First-principles data

r2SCAN+rVV10//rev-vdW-DF2 predicts that NCCN(ads) → 2 CN(ads) on Ru(0001) (remark: not checked against measurements) has a ΔrE for separately adsorbed species of -1.44 eV.

rev-vdW-DF2 gives the surface reaction CH3NCH2* + O* ⟶ CH3NCH* + OH* on the Mo(110) slab (remark: not checked against measurements) a ΔrE for separately adsorbed species of 0.47 eV.